First-principles data

formula; symmetry; case; measured; theory; result
AlTiW; P-6m2, no. 187; -; -; PET-OMat-S (machine-learned potential); lowest zone-centre optic mode frequency (negative when imaginary) -127.2 1/cm
BiInSe3; -; sheet; -; MACE-MPA-0 (machine-learned potential); lowest zone-centre optic mode frequency (negative when imaginary) 18.63 1/cm
2H-S2Sn; -; at 1.5 GPa; S2Sn (P-3m1) at ambient pressure: electronic permittivity 5.7 (along c, infrared reflectivity); PBE+D3(BJ); "lowest zone-centre optic mode frequency (negative when imaginary) 204.8 1/cm; average ε∞ 8.803"
α-OSn; P4/nmm, no. 129; +1.6% biaxial strain in the (100) plane; -; PBE+D3(BJ); lowest zone-centre optic mode frequency (negative when imaginary) 109.2 1/cm
Ga2InN4Y; P2/m, no. 10; -; -; PET-MAD-S 1.6 (machine-learned potential); lowest zone-centre optic mode frequency (negative when imaginary) 92.58 1/cm
F6Li2Sn; P-31m, no. 162; -; -; DFT (PBEsol); "lowest zone-centre optic mode frequency (negative when imaginary) 166.3 1/cm; average ε∞ 2.277; long-wavelength refractive index n∞ averaged over polarisation directions 1.509; linear birefringence (e-ray index minus o-ray index) 0.003"
GeHfO4; I-4m2, no. 119; at 6 GPa; -; SevenNet-0+D3(BJ) (machine-learned potential); lowest zone-centre optic mode frequency (negative when imaginary) 133.3 1/cm
ordered NiSi0.25Ge0.75; Pmn21, no. 31; -; -; PET-OMat-S (machine-learned potential); lowest zone-centre optic mode frequency (negative when imaginary) 97.20 1/cm
ordered InAs0.25Sb0.75; P-4m2, no. 115; at 3 GPa; -; PET-OMAD-S (machine-learned potential); lowest zone-centre optic mode frequency (negative when imaginary) 29.94 1/cm
Al2Ga2LuO12Sc3; R3, no. 146; +2.4% uniaxial strain along [0001], other dimensions held; -; SevenNet-0 (machine-learned potential); lowest zone-centre optic mode frequency (negative when imaginary) 109.8 1/cm
hcp Sc; P63/mmc, no. 194; at 1.5 GPa; -; DFT (PBE); lowest zone-centre optic mode frequency (negative when imaginary) 131.8 1/cm
AlBa2O6Ta; Fm-3m, no. 225; -; -; r2SCAN meta-GGA; lowest zone-centre optic mode frequency (negative when imaginary) 140.6 1/cm
cubic KNbO3; -; -1.5% biaxial strain in the (110) plane; -; SevenNet-0+D3(BJ) (machine-learned potential); lowest zone-centre optic mode frequency (negative when imaginary) -185.7 1/cm
C; Fmmm, no. 69; -; -; optB88-vdW; lowest zone-centre optic mode frequency (negative when imaginary) 845.2 1/cm
B2In3PSb4; R3m, no. 160; -; -; MACE-MPA-0 (machine-learned potential); lowest zone-centre optic mode frequency (negative when imaginary) 17.90 1/cm
ordered PbS0.5Se0.5; P4/mmm, no. 123; +1% uniaxial strain along [001]; -; DFT (PBEsol); lowest zone-centre optic mode frequency (negative when imaginary) -27.43 1/cm